Calculated properties

At the DFT-r2SCAN level, H interstitial in amorphous In-Si-O (In:Si = 5:1) (N = 155 atoms, sample 2) (remark: a learned potential made the glass; not checked against measurements) shows an all-O-site mean energy relative to the global minimum found, q = +1 of 0.99 eV and a standard deviation of the energy distribution over all O sites, +1 charge state of 0.45 eV.